DFT results

Mg$_{2}$Hg$_{4}$TeSe$_{5}$ [Cm] by r2SCAN meta-GGA -> reciprocal of the direction-averaged inverse hole effective mass 0.160 m_e, maximum zone-centre vibrational frequency of the computational cell 287.0 cm⁻¹, formation energy referenced to the Imm2 phases of MgHg$_{2}$Te$_{3}$ and MgHg$_{2}$Se$_{3}$ 14.29 meV/atom
Fr$_{2}$LuAgI$_{3}$Br$_{3}$ [Fmm2] by PET-MAD-S 1.6 (machine-learned potential) -> volume per atom 39.5 Å³/atom
Ba2H2O2ClBr [P3m1] by HSE06 hybrid DFT -> frequency of the lowest Γ-point optical mode (negative values denote imaginary frequencies) 25.13 cm⁻¹
K$_{3}$LuTa$_{2}$O$_{8}$ [P-3m1], cell parameters taken from K$_{3}$LuV$_{2}$O$_{8}$ by r2SCAN+D3(BJ)-ATM -> computed lowest direct bandgap 5.162 eV
InAt$_{3}$ [C2/m] by r2SCAN+D3(BJ) -> cell length a 7.481 angstrom, b 12.96 angstrom, unit cell dimension c 7.488 angstrom, density 7.191 g/cc, average nearest-neighbour interatomic distance 3.028 angstrom, interaxial angle β in the conventional cell 108.7 degrees
KGeAs [P3m1] by SCAN+rVV10 -> reciprocal of the direction-averaged inverse hole effective mass 0.290 m_e
KLaGe$_{2}$O$_{6}$ [Imm2] by MACE-MPA-0 (machine-learned potential) (remark: without LO-TO splitting) -> highest Γ-point phonon frequency 698 cm⁻¹
MgCdSe$_{2}$ [R3m] by DFT (PBEsol) -> volume per atom 27.2 Å³/atom
ordered Cd0.25Hg0.75S0.25Se0.25Te0.5 [No. 8] by Stillinger-Weber (force field) -> S-wave velocity of the polycrystalline material 1.570 km s⁻¹, Debye temperature from elastic constants 168.8 K
Ba$_{2}$AuO$_{2}$Cl [R-3m] by HSEsol -> computed electronic band gap 3.46 eV
RbSnAs [P3m1] by DFT-LDA -> bulk modulus B 32 GPa
Ta5MoSi2 [P-4m2] by PET-MAD-S 1.6 (machine-learned potential) -> bulk modulus B 182 GPa